{"compound": "O-vacancy–F complex near the SiO2/Si0.75Ge0.25(110) interface (Si0.75Ge0.25 strained to Si)", "system": "0.3 Å into the amorphous SiO2 from interface 1", "method": "TASK", "remark": "one site in one model; shallow levels aren't counted", "preferred charge state in the p-type limit (Fermi level at the Si0.75Ge0.25 VBM) [e]": 1, "stable charge state at the CBM of Si0.75Ge0.25 [e]": -1}
{"compound": "near-interface Si vacancy in a pseudomorphic Si0.75Ge0.25/Si(001) heterostructure", "system": "3.4 Å into the Si0.75Ge0.25 from interface 1", "method": "HISS", "remark": "one site in one model; shallow levels aren't counted; a nearby site is lower; a lower state of another sort isn't counted", "preferred charge state in the p-type limit (Fermi level at the Si0.75Ge0.25 VBM) [e]": 1, "stable charge state at the CBM of Si0.75Ge0.25 [e]": -2}